{"compound": "niobium digermanide (NbGe2)", "space_group": "I4/mmm", "method": "MACE-MPA-0 (machine-learned potential)", "lowest optical phonon at the zone centre (negative if imaginary) [cm⁻¹]": 156.8}